Calculated properties

formula	space group	system	method	remark	result
GeSb2S4	-	sheet	revTPSS	doubtful	ionization potential 5.80 eV
ScCuS2	P3m1	-	PBE	without LO-TO splitting	ω_max(Γ) 354 cm⁻¹
MgIn3	Pm-3m	-	r2SCAN	-	volume 24.2 A^3/atom
Nb5VN3	Cm	+1.5% (001) biaxial strain, out-of-plane dimension fixed	PBE	-	mean NN distance 2.125 Å; d_min(Nb–first shell) 2.148 Å; longest Nb–X distance (X = first-shell neighbor) 2.229 Å
HfVS4	P21/m	-	PBEsol	-	G_VRH 41.63 GPa; VRH Young's modulus 107.6 GPa; highest spin moment of any atom 0.933 μB
K2AgBi	Cmcm	-	GLLB-SC	-	calculated bandgap energy 2.01 eV
Ti4CN3	Pmmm	+4.5% biaxial strain in the (001) plane	MACE-MPA-0 (machine-learned potential)	-	volume 10.3 A^3/atom
Sn2O3	P21/c	-	HSE06@PBE	-	calculated bandgap energy 1.98 eV